{"formula": "TiTa2NiSi4", "sg": "Pmm2", "xc": "N12", "density of states within about 0.4 eV of the Fermi level [states/eV per atom]": 0.615}